Calculated properties

When orthorhombic Pmc2₁ MgZnO2 with Zr at 1.3×10²¹ cm⁻³ on 6.25% of Mg sites (chemically ordered alloy, periodic neutral impurities, r2SCAN lattice of the undoped host, spin-orbit coupling neglected) is calculated with HSE06 on r2SCAN geometries (remark: not checked against measurements), the electron Fermi energy (E_F − E_c) with the donors replaced by host atoms and their electrons compensated by jellium is 1.690 eV. When wurtzite CdSe (P63mc) with an I-for-Se substitution level of 1.39%, 2.4×10²⁰ per cm³ (periodic dopant array, charge state q = 0, cell fixed to the undoped r2SCAN+rVV10 lattice, no SOC) is calculated with r²SCAN (remark: not checked against measurements), the electron Fermi energy (E_F − E_c) with the donors replaced by host atoms and their electrons compensated by jellium is 0.815 eV. When the F-43m BP host with tellurium incorporated at 1.56% of the phosphorus lattice positions (6.7×10²⁰ cm⁻³) (neutral dopants in a periodic supercell, undoped r2SCAN lattice parameters, without SOC) is calculated with LAK on r2SCAN geometries (remark: not checked against measurements), the height of the Fermi level above the conduction band bottom for rigid-band doping of the pure crystal to the same free-electron density is 0.188 eV and the g(E_F) of the undoped host in the rigid-band model at equal electron concentration is 5.4e+21 per eV per cm³. We ran TASK on r2SCAN geometries on In2O3 (space group Ia-3) with 6.25% of the In atoms replaced by Se (1.9×10²¹ cm⁻³) (ordered array of neutral impurities, 6 nearest-neighbor O, pure host's r2SCAN lattice, local symmetry 1, spin-orbit coupling neglected) (remark: not checked against measurements; another form is close in energy, and other methods may prefer it) and found that its E_F − E_CBM is 1.279 eV.